| Formula | Symmetry | System | Method | Remark | ΔE_f [eV] |
|---|---|---|---|---|---|
| Nb2TiSiC4 | P3m1, trigonal | neutral Nb vacancy (site 1 of 2), 32-atom cell, from the pure elements | AM05 | doubtful: it includes the strain energy of another functional's geometry | 4.2 |
| BaAu2AgGa | I-4m2 | neutral Ga vacancy, 25-atom cell, from the pure elements | HSE06 | doubtful: it includes the strain energy of another functional's geometry | 0.8 |
| Ba3YNb2O9 | P-3m1, trigonal | neutral Ba vacancy (site 2 of 2), 30-atom cell, from the pure elements | r2SCAN+SOC | - | 2.9 |
| Al4PAsSb2 | R3m, rhombohedral | neutral Sb antisite on the Al site (next to 1 As and 3 P), 32-atom cell, from the pure elements | PBEsol | - | 1.9 |